With r²SCAN, we obtain for Ni8H (Fm-3m) a net spin moment of 0.60 μB per atom. With r²SCAN, we obtain for Sr4MnO5 (R-3m) a crystal density of 5.13 g/cc, an energy relative to competing phases of 98 meV atom⁻¹ and a cohesive energy Ec of 5.15 eV per atom.